First-principles data

orthorhombic perovskite SrZrO3 (space group #62), +2.4% uniaxial strain along [100] | DFT (PBEsol) | energy relative to the unstrained cell: 5.060 meV/atom | uniaxial stress, positive in tension: 4.964 GPa
rhombohedral Ag3AsS3Te (space group #160) | HSE06 hybrid DFT | theoretical band gap: 1.34 eV
trigonal BaTiRuO6 (space group #162), at 4.5 GPa | r2SCAN meta-GGA | volume: 13.8 Å³/atom
BaSr4La (space group Amm2) | r2SCAN meta-GGA | formation energy: 0.11 eV/atom
HT-TiPtGe | PET-OMat-S (machine-learned potential) | volume: 15.8 Å³/atom
hexagonal PtNi15 (space group #187) | HSE06 hybrid DFT | net magnetic moment: 0.81 μB/atom
orthorhombic Nb2O5 (space group #51), +2% biaxial strain in the (001) plane, other dimensions held | r2SCAN meta-GGA | mean distance to the nearest neighbour: 1.950 Å | shortest distance from O to its first shell of neighbours: 1.912 Å | longest distance from O to its first shell of neighbours: 2.149 Å
trigonal W2S3Se (space group #156) | HSE06+D3(BJ) | theoretical smallest direct gap: 1.811 eV
tetragonal PtPdSi2 (space group #123) | LDA (VWN) | density of states within about 0.2 eV of the Fermi level: 0.362 states/eV per atom | mean Fermi velocity: 8.669 10⁵ m/s
orthorhombic FeCo6Pd (space group #25) | DFT (PBEsol) | lattice constant a: 2.525 Å | lattice constant b: 8.106 Å | lattice constant c: 4.346 Å | density: 9.629 g/cm³ | mean distance to the nearest neighbour: 2.442 Å
triclinic C6H8N3S5Re (space group #2) | r²SCAN+D3(BJ) | formation energy: -0.18 eV/atom
InCr4NiSe8 (space group F-43m) | PET-OMat-S (machine-learned potential) | longitudinal speed of sound in a polycrystal: 4.201 km/s | transverse speed of sound in a polycrystal: 2.087 km/s | elastic Debye temperature: 250.9 K